Simulation summary

| compound | space group | system | theory | result |
|---|---|---|---|---|
| ZrGeO4 | I41/a | Nb on Zr's site | r²SCAN with HSE06 band edges | zero phonon line (hole capture at charge 0) 3.60 eV; relaxation energy (hole capture at charge 0) 0.84 eV; mean phonon energy (hole capture at charge 0) 73 meV; lower bound on the Huang Rhys factor (hole capture at charge 0) 11.4; classical barrier to nonradiative capture (hole capture at charge 0) 2.28 eV; emission peak if radiative (hole capture at charge 0) 2.76 eV |
| trigonal Ca₂SeBr₂ | P3̄m1 | - | r²SCAN+rVV10 | formation energy -2.31 eV per atom |
| Ag2CdSnSe3S | Cm | (111) surface, ending in Se over Sn, from the bulk band edges | HSE06 hybrid DFT | ionization energy 5.87 eV |
| Zn4SeS3 | R3m | N on Se's site, in the growth that favours it most | r²SCAN with HSE06 band edges | formation energy with Fermi level at valence band top (charge 0) 2.42 eV; formation energy with Fermi level at valence band top (charge -1) 2.55 eV |